[transition-state theory on optB88-vdW//r2SCAN+rVV10] Cu (111), bare, reaction HfI4 → HfI4* (between the inhibitors) at a full inhibitor layer of acetylacetone (enol) (bound by Hacac → C5H7O2* + ½ H2; 2.7 per nm²), 10 Pa gas pressure, 1.48 nm² cell (remark: not checked against measurements; from a constrained structure, not a true saddle; the inhibitors move aside, over an unknown barrier; the top may be a constrained point on the way into the layer; with estimated vibrations): log10(net TOF / s⁻¹) at 150 °C, without competing reactions = 0.5, log10(net TOF / s⁻¹) at 250 °C, without competing reactions = 0.0, log10(net TOF / s⁻¹) at 350 °C, without competing reactions = -0.3
[PBE0-D3(BJ)] gas-phase reaction Sn(iPr)(NMe2)3 + HF → Sn(iPr)F(NMe2)2 + HNMe2 (remark: not checked against measurements): ΔH_rxn at 298 K = -68.5 kJ/mol, ΔS of reaction at T = 298 K and p = 1 bar = 44 J/(mol K)